Compound  Symmetry  Method  Result
Co₃Ta₂  Fdd2, orthorhombic  r2SCAN meta-GGA  average QTAIM charge of Ta 1.19 e; average QTAIM charge of Co -0.79 e
EuKP₄O₁₂  P2₁, monoclinic  r2SCAN meta-GGA  average QTAIM charge of K 0.89 e; average QTAIM charge of Eu 2.32 e; average QTAIM charge of P 3.88 e; average QTAIM charge of O -1.56 e
GaYRb₂Si₄O₁₂  C2/c, monoclinic  r2SCAN meta-GGA  average QTAIM charge of Rb 0.89 e; average QTAIM charge of Y 2.33 e; average QTAIM charge of Ga 2.00 e; average QTAIM charge of Si 3.33 e; average QTAIM charge of O -1.62 e
ScMg₆S₈  Fm-3m, cubic  r2SCAN meta-GGA  average QTAIM charge of Mg 1.71 e; average QTAIM charge of Sc 1.85 e; average QTAIM charge of S -1.51 e
NpScAgSe₄  Imma, orthorhombic  r²SCAN+rVV10  average QTAIM charge of Ag 0.40 e; average QTAIM charge of Sc 1.80 e; average QTAIM charge of Np 1.91 e; average QTAIM charge of Se -1.03 e
GaZn₆Ag  R-3, rhombohedral  r2SCAN meta-GGA  average QTAIM charge of Ag -0.36 e; average QTAIM charge of Zn 0.08 e; average QTAIM charge of Ga -0.14 e
W₂Nb₅  I4/mmm, tetragonal  r2SCAN meta-GGA  average QTAIM charge of Nb 0.16 e; average QTAIM charge of W -0.40 e
BaCaSiO4  P21/m  r2SCAN meta-GGA  average QTAIM charge of Ba 1.63 e; average QTAIM charge of Ca 1.60 e; average QTAIM charge of Si 3.28 e; average QTAIM charge of O -1.63 e
FrLa2AgS4  Cmcm  r²SCAN+rVV10  average QTAIM charge of Fr 0.80 e; average QTAIM charge of Ag 0.29 e; average QTAIM charge of La 1.92 e; average QTAIM charge of S -1.23 e
Ru₂V₃Nb  Cmmm, orthorhombic  r2SCAN meta-GGA  average QTAIM charge of Nb 0.12 e; average QTAIM charge of V 0.83 e; average QTAIM charge of Ru -1.31 e
Ga₅AuCa  P4/mmm, tetragonal  r2SCAN meta-GGA  average QTAIM charge of Ca 1.27 e; average QTAIM charge of Au -1.17 e; average QTAIM charge of Ga -0.02 e
Al₂Ir₂NiFeTi₂  P-4m2, tetragonal  r2SCAN meta-GGA  average QTAIM charge of Ti 1.50 e; average QTAIM charge of Fe -0.59 e; average QTAIM charge of Ni -0.72 e; average QTAIM charge of Ir -2.81 e; average QTAIM charge of Al 1.97 e
C10H10B2N4  P21/m  r²SCAN+rVV10  average QTAIM charge of C 0.15 e; average QTAIM charge of H -0.15 e; average QTAIM charge of B 2.06 e; average QTAIM charge of N -1.02 e
SrCaPd4In2  P-6m2  r2SCAN meta-GGA  average QTAIM charge of Sr 1.39 e; average QTAIM charge of Ca 1.40 e; average QTAIM charge of Pd -0.85 e; average QTAIM charge of In 0.30 e
Ca2ZrTaN4  P2/m  r2SCAN meta-GGA  average QTAIM charge of Ca 1.39 e; average QTAIM charge of Zr 2.24 e; average QTAIM charge of Ta 2.39 e; average QTAIM charge of N -1.85 e
CuNiSi  P6₃/mmc, hexagonal  r2SCAN meta-GGA  average QTAIM charge of Ni -0.49 e; average QTAIM charge of Cu 0.12 e; average QTAIM charge of Si 0.37 e
ordered Mg₀.₅Hg₀.₅S  Pna2₁, orthorhombic  r2SCAN meta-GGA  average QTAIM charge of Mg 1.68 e; average QTAIM charge of Hg 0.60 e; average QTAIM charge of S -1.14 e
Mo₄Ti₂Si₅  Ibam, orthorhombic  r2SCAN meta-GGA  average QTAIM charge of Ti 1.37 e; average QTAIM charge of Mo 0.11 e; average QTAIM charge of Si -0.64 e
RhFe₄Hf  F-43m, cubic  r2SCAN meta-GGA  average QTAIM charge of Hf 1.62 e; average QTAIM charge of Fe -0.19 e; average QTAIM charge of Rh -0.87 e
Ga₂Co₄Y₃  C2/m, monoclinic  r2SCAN meta-GGA  average QTAIM charge of Y 1.56 e; average QTAIM charge of Co -0.85 e; average QTAIM charge of Ga -0.64 e
Ti2VMo  F-43m  r2SCAN meta-GGA  average QTAIM charge of Ti 0.84 e; average QTAIM charge of V 0.14 e; average QTAIM charge of Mo -1.83 e
CaTi2O4-type magnesium chromite  -  r²SCAN+U  average QTAIM charge of Mg 1.77 e; average QTAIM charge of Cr 1.84 e; average QTAIM charge of O -1.36 e
VRbOF₃  Pbam, orthorhombic  r²SCAN+U  average QTAIM charge of Rb 0.92 e; average QTAIM charge of V 2.23 e; average QTAIM charge of O -0.87 e; average QTAIM charge of F -0.76 e
GaPtCu₂  F-43m, cubic  r2SCAN meta-GGA  average QTAIM charge of Cu 0.18 e; average QTAIM charge of Pt -1.01 e; average QTAIM charge of Ga 0.64 e